Calculated properties

formula & symmetry & method & result \\
\hline
Cu2HgSiSe4 & Pmn21 & r2SCAN, of the electrons alone, at long wavelengths & n 3.242; optical birefringence 0.125 \\
Ti$_{2}$LiNa$_{3}$O$_{6}$ & P1 & HSE06 & optical permittivity ε$_{opt}$ 2.97; frequency of the lowest-lying optic mode at the zone centre 133 cm-1; maximum phonon frequency ω$_{max}$ at Γ (with NAC) 884 cm-1 \\
Al$_{2}$Li$_{3}$ & R$\bar{3}$m & PBEsol & logarithmically averaged phonon energy ħω_log 25.2 meV; twice the first moment of the Eliashberg function α²F(ω) 245 meV² \\
cubic perovskite cesium lead iodide & - & r2SCAN & electron density-of-states effective mass 0.772 m₀; minimum directional electron effective mass 0.216 m₀; maximum directional electron effective mass 0.216 m₀; energy of the next band above the CBM at the same k-point, relative to the CBM 0.00 eV; DOS effective mass m$_{d}$* for holes 0.161 m₀; m$_{h}$* along the lightest direction 0.172 m₀ \\
NO$_{2}$BF$_{4}$ & P1 & optB86b-vdW & magnetic moment per atom 0.00 μ_B/atom \\
PtK$_{3}$H$_{6}$ & P$\bar{3}$m1 & HSE06 & E$_{f}$ -0.36 eV per atom \\
LiBr$_{2}$ & I4/mmm & r2SCAN+rVV10 & magnetic moment per atom 0.00 μ_B/atom \\
CaBeAs2 & P21/m & r2SCAN & magnetic moment per atom 0.00 μ_B/atom \\